Simulation summary

CaPbCdO2ICl (space group Cm, No. 8) | r2SCAN | lattice parameter a: 12.61 Å | b lattice parameter: 3.981 Å | lattice constant c: 7.639 Å | density: 5.633 g/cm³ | average nearest-neighbor distance: 2.415 Å | β angle of the conventional unit cell: 121.6 °
CdHgZn2Te4 (space group I-4, No. 82) | PET-OMat-S (machine-learned potential) (remark: without LO-TO splitting) | highest phonon wavenumber at q = 0 (without LO–TO splitting): 167 cm⁻¹
InB3Sb2As2 (space group Amm2, No. 38), -3% biaxial strain in the (001) plane | PBEsol (remark: without LO-TO splitting) | highest phonon wavenumber at q = 0 (without LO–TO splitting): 604 cm⁻¹
ordered GaSb0.2As0.8 (space group I-4, No. 82) | r2SCAN | formation energy: -0.40 eV per atom
zinc blende magnesium telluride, +1.6% uniaxial strain along [001] | PBEsol | strain energy Es: 0.548 meV per atom | uniaxial normal stress (compression negative): 0.338 GPa
Ta2PtGa3 (space group R-3m, No. 166) | HSE06 | lowest ω_opt(Γ) (< 0 if imaginary): 31.02 cm⁻¹
Ge3S2Se4 (space group P3m1, No. 156) | HSE06+D3(BJ) | theoretical band gap: 0.36 eV
Zr6Cr3IrPt2 (space group Cmmm, No. 65) | HSE06 (remark: doubtful: the cells may be in different spin or electronic states, so their differences needn't come from the stated change) | magnetization M: 0.43 μ_B/atom
ScRhZn2Cd2 (space group Imm2, No. 44) | WC (remark: doubtful: it includes the strain energy of another functional's geometry) | energy relative to the composition-weighted average of ScRhZn4 and ScRhCd4 in their F-43m forms: 47.05 meV per atom
Ti2RhPtAl2 (space group P-6m2, No. 187) | HSE06 | N(E) within ~0.2 eV of EF: 0.372 states/eV per atom
WMoSi4C6 (space group P3m1, No. 156) | PBEsol (remark: without LO-TO splitting) | highest phonon wavenumber at q = 0 (without LO–TO splitting): 805 cm⁻¹
RuGa2 (space group Fddd, No. 70), at 4.5 GPa | r2SCAN | lowest ω_opt(Γ) (< 0 if imaginary): 85.11 cm⁻¹
YCd2PO6 (space group R-3, No. 148) | HSE06 | mean atomic volume: 11.1 Å³ per atom
Ta3Ru (space group Fm-3m) | r2SCAN | N(E) within ~0.2 eV of EF: 0.596 states/eV per atom | mean carrier speed at the Fermi energy: 5.180 10⁵ m/s | arithmetic mean of the Voigt and Reuss shear moduli: 84.64 GPa | Young's modulus (Voigt–Reuss–Hill average): 227.1 GPa | c11: 383.3 GPa | c12: 166.1 GPa
Si9C (space group R3m, No. 160) | HISS (remark: doubtful) | theoretical smallest valence-to-conduction band gap at the same k-point: 0.395 eV
MgTaCu2 (space group Fm-3m, No. 225) | r2SCAN+rVV10 | N(E) within ~0.2 eV of EF: 0.456 states/eV per atom | mean carrier speed at the Fermi energy: 5.147 10⁵ m/s